First-principles data

At the ωB97M-V//ωB97X-D3(BJ) level, gaseous GeMe(OMe) (name: methoxo(methyl)germanium) shows a contribution of germanium 4p atomic orbitals to the molecular orbital that loses an electron on vertical ionization of 36 %, a contribution of germanium 4s atomic orbitals to the molecular orbital that loses an electron on vertical ionization of 21 %, a contribution of carbon 2p atomic orbitals to the molecular orbital that loses an electron on vertical ionization of 20 %, a contribution of oxygen 2p atomic orbitals to the molecular orbital that loses an electron on vertical ionization of 13 %, a contribution of hydrogen 1s atomic orbitals to the molecular orbital that loses an electron on vertical ionization of 4 % and an RMS radius of the orbital vacated by vertical ionization of 1.8 Å.